Simulation summary

formula	symmetry	system	method	remark	result
AlRhRuTi	F-43m	-2.4% biaxial strain in the (110) plane	DFT (LDA)	-	volume 13.0 Å³/atom
Nb$_2$S$_8$SnV	Pmm2	-	r2SCAN+D3(BJ)	-	density 4.208 g/cm³; mean distance to the nearest neighbour 2.463 Å; lattice constant a 3.378 Å; lattice constant b 12.17 Å; lattice constant c 5.875 Å; mean distance from the Sn site to its 6 nearest neighbours 2.575 Å
AgCrI$_6$Rb$_2$	P-3m1	-	r2SCAN0	-	largest spin moment on one atom 3.339 μB
Al$_4$Ga$_2$P$_3$Sb$_3$	P-4m2	-3.6% biaxial strain in the (001) plane, other dimensions held	DFT (r2SCAN)	-	computed band gap 0.59 eV
ReZrSe4	Cmmm	-	DFT (LDA)	doubtful: it includes the strain energy of another functional's geometry	formation energy -0.46 eV/atom
Mg$_2$MoO$_4$	C2/c	-	BEEF-vdW	-	largest spin moment on one atom 1.608 μB
AuSnZr	Pnma	-	PET-OMAD-S (machine-learned potential)	-	volume 20.1 Å³/atom
Ir$_3$MoPt$_4$	I4/mmm	-	DFT-PBEsol	-	reflectance at 589 nm 73.28 %; refractive index at 589 nm 2.909; extinction coefficient at 589 nm 5.316; refractive index at 193 nm 1.128; extinction coefficient at 193 nm 1.888
RuCu5	P4/mmm	-	DFT-PBEsol	-	formation energy 0.12 eV/atom
CdHg3Se2Te2	Cmm2	-	B1WC	doubtful: the k-mesh, or the interpolation on it, may be too coarse	computed smallest direct gap 0.418 eV
PbPd$_5$Sb	P4/mmm	-	PET-MAD-S 1.6 (machine-learned potential)	without LO-TO splitting	highest zone-center phonon 200 cm-1
AsFe$_3$	Pm-3m	-	SOGGA	-	volume 11.5 Å³/atom
Cl$_6$CsIrZn	P312	-	hybrid DFT (HSE06)	-	computed band gap 3.91 eV
ScMo2AlIn3	Fmm2	-	hybrid DFT (HSE06)	-	density of states within about 0.4 eV of the Fermi level 0.410 states/eV per atom
beta-AgBiSe$_2$	-	at 3 GPa	M11	-	computed smallest direct gap 5.434 eV; median energy of the optical transitions 7.064 eV
Al$_7$Mo$_6$	R-3m	-1% uniaxial strain along [0001]	DFT (r2SCAN)	-	density of states within about 0.4 eV of the Fermi level 0.526 states/eV per atom; energy relative to the unstrained cell 1.600 meV/atom; uniaxial stress, positive in tension -3.389 GPa
Br$_4$Cs$_2$F$_2$Ti	C2/m	-	hybrid DFT (HSE06)	-	mean distance from the Ti site to its 2 nearest neighbours 1.825 Å
AlAuCo	F-43m	-	DFT-PBEsol	not the ground state	magnetic moment 0.46 μB/atom
S$_3$SnTeZr	P3m1	-	PET-OMAD-S (machine-learned potential)	doubtful: it includes the strain energy of another functional's geometry	formation energy -0.88 eV/atom
AgNi$_3$	Pm-3m	-	PET-OMat-S (machine-learned potential)	-	volume 12.4 Å³/atom
BaF$_6$Si	R-3	on the lattice of SrSiF6	sX-LDA	-	onset of strong absorption (10 per μm) 10.97 eV; reflectance at 589 nm 3.048 %; refractive index at 589 nm 1.423; extinction coefficient at 589 nm 0.000; refractive index at 193 nm 1.477; extinction coefficient at 193 nm 0.000
As$_2$SSe$_2$	C2/m	at 0.5 GPa	LDA+SOC	-	hole mass (harmonic mean over directions) 0.416 m_e
CdCo$_2$In$_2$MgNi$_2$	P-4m2	at 2 GPa	DFT (r2SCAN)	-	computed band gap 0.00 eV
NbMoRu2Co4	Cmmm	-	DFT-PBEsol	-	formation energy -0.11 eV/atom